Calculated properties

PBE0-D3(BJ) run on the gas-phase reaction BCl2(OEt) → BHCl2 + MeCHO finished: magnitude of the transition state's imaginary frequency = 353 cm-1, C-H distance in the transition state (breaking bond) = 1.937 Å, B-O distance in the transition state (breaking bond) = 1.588 Å, B-H distance in the transition state (forming bond) = 1.246 Å
rev-vdW-DF2 run on Si(100)-(2×1), with one H on each dimer atom, band of the antisymmetric C-H stretch of CH3 bonded to N (the higher in wavenumber of 2 such; one mode per cell) at the reacting site after the step Si-H* + Hf(NEtMe)4 → Si-Hf(NEtMe)3* + HNEtMe, 1.2 nm² cell (remark: the product may have lower forms) finished: harmonic wavenumber = 2994 cm-1
r2SCAN+rVV10 run on Ru on free-standing pristine 1L 1H-WSe2 under +6% biaxial strain (tensile), transition-state structure for through-plane migration across the sheet finished: distance from the sheet's mid-plane = 2.43 Å, Bader charge of Ru = 0.19 e, Hirshfeld moment of Ru = 1.52 μB, net spin moment = 2 μB, shortest Ru-Se distance = 2.37 Å, shortest Ru-W distance = 2.50 Å
a collision-limit estimate on PBE0-D3(BJ) run on gas-phase reaction Ru(EtCp)Et(CO)2 → Ru(EtCp)(CO)2 + Et (remark: not checked against measurements) finished: log10 of an upper bound on the high-pressure rate constant in s⁻¹ (200 °C) = -2.5, log10 of an upper bound on the high-pressure rate constant in s⁻¹ (300 °C) = 1.5, log10 of an upper bound on the high-pressure rate constant in s⁻¹ (400 °C) = 4.3